In5Al2P7 (R3m), neutral O interstitial, 42-atom cell, from the pure elements by PBEsol => E_form -2.43 eV
(0001) Ge surface (#194), 7.4 Å film by r2SCAN+SOC => density of electronic states g(E) within roughly 0.2 eV on either side of the Fermi level 0.434 states/eV per atom
(10-10) Ti2NbN3 surface (#164), 10.4 Å film by LDA => density of electronic states g(E) within roughly 0.2 eV on either side of the Fermi level 0.445 states/eV per atom
In2GaAlAs2P2 (Pmm2) by PBE => mean atomic volume 24.9 Å^3/atom
TaMoN (P4/nmm), C substituting for N, 1 in 8 by PBEsol => density of electronic states g(E) within roughly 0.4 eV on either side of the Fermi level 0.285 states/eV per atom
Si2Se3S (P1) by PBE+D3(BJ) => ΔHf -0.47 eV/atom
AgLiCl2 (R-3m) by HSE06@PBE => calculated Eg (direct) 4.591 eV
TiPtSi (#216) by PET-OMAD-S (machine-learned potential) => mean atomic volume 16.6 Å^3/atom
(001) fcc Cu surface, 8.9 Å film by r2SCAN (remark: doubtful: it includes the strain energy of another functional's geometry) => surface energy 1.70 J m⁻² [measured: Cu (Fm-3m): mean surface energy 1.67 J/m² (near melting point)]
In3P2As (#119), neutral vacancy on the As sublattice (V(As)), 30-atom cell by PBEsol => mean radial shift ⟨Δr⟩ of the defect's first neighbours (negative if inward) -0.364 Å, maximum displacement of a host atom from its unrelaxed position 0.438 Å
Zn3SSeTe (#156), neutral vacancy on the Zn sublattice (V(Zn)) (next to 3 S and 1 Se), 36-atom cell by r2SCAN (remark: doubtful: the moment doesn't fit the electron count, so bands are partly filled on this k-mesh) => total spin magnetic moment of the cell 1.189 Bohr magnetons, largest local magnetic moment (spin contribution) 0.169 Bohr magnetons
C49 TiSi2 (Cmcm) by PBE => ΔHf -0.56 eV/atom [measured: TiSi2 (Fddd): formation enthalpy -42.9 kcal/mol (298 K)]
NbSSe (R3m) by rev-vdW-DF2 => ΔHf -1.05 eV/atom
LiPdGa2 (Fm-3m), neutral Pd vacancy, 32-atom cell by WC => density of electronic states g(E) within roughly 0.4 eV on either side of the Fermi level 0.271 states/eV per atom
ordered CaHf0.75Zr0.25S3 (#6), neutral vacancy on the S sublattice (V(S)) (site 7 of 12), 40-atom cell, from the pure elements by PET-OMat-S+D3(BJ) (machine-learned potential) => E_form 3.72 eV
LiBC5 (Amm2), Ni substituting for Li, 25% Ni by BLYP => density of electronic states g(E) within roughly 0.4 eV on either side of the Fermi level 0.113 states/eV per atom, electron spin polarization in an energy window around EF -34.74 %, total spin magnetic moment of the cell 0.598 Bohr magnetons, largest local magnetic moment (spin contribution) 0.470 Bohr magnetons
GaAlNAs (#156), neutral vacancy on the N sublattice (V(N)) (next to 1 Al and 3 Ga), 32-atom cell, from the pure elements by PBEsol => E_form 2.68 eV
(100) beta-Sn surface (#141), 14.5 Å film by PBE+SOC => density of electronic states g(E) within roughly 0.2 eV on either side of the Fermi level 0.512 states/eV per atom
(0001) D019 Ni3Sn surface, 4.3 Å film by optB88-vdW (remark: doubtful: it includes the strain energy of another functional's geometry) => surface energy 1.63 J m⁻²
InSb3S3Te3, sheet by HSE06@PBE (remark: doubtful) => electron affinity χ 4.66 eV
(010) HfPdSi surface (#62), 3.9 Å film by PBEsol => E_vac − EF 4.48 eV
Li2SbNbO6 (#148), neutral Nb antisite on the Sb site (Nb(Sb)), 40-atom cell by PBEsol => mean radial shift ⟨Δr⟩ of the defect's first neighbours (negative if inward) -0.012 Å, maximum displacement of a host atom from its unrelaxed position 0.033 Å
ZrAl3, (100)-oriented film, about 8 Å thick by PBE => density of electronic states g(E) within roughly 0.2 eV on either side of the Fermi level 0.684 states/eV per atom
PdAgCuIn (P3m1), (11-20) surface, 6.1 Å film by PW91 (remark: doubtful: it includes the strain energy of another functional's geometry) => surface energy 0.86 J m⁻²